When substitutional lithium on the zirconium site in zirconium oxide (ZrO2) (space group P42/nmc) is calculated with r2SCAN (remark: this charge state isn't settled), the Li–O nearest-neighbour bond length for charge +3 is 1.87 angstrom, the off-center distance of the Li dopant, charge state +3 is 0.58 angstrom, the off-center distance of the Li dopant, charge state +2 is 0.55 angstrom, the Li–O nearest-neighbour bond length for charge 0 is 1.90 angstrom and the off-center distance of the Li dopant, charge state 0 is 0.55 angstrom.
When substitutional lithium on the lanthanum site in rhombohedral perovskite lanthanum aluminum oxide is calculated with HSE06, the Li–O nearest-neighbour bond length for charge 0 is 2.10 angstrom, the off-center distance of the Li dopant, charge state 0 is 0.55 angstrom, the Li–O nearest-neighbour bond length for charge -2 is 2.14 angstrom and the off-center distance of the Li dopant, charge state -2 is 0.59 angstrom.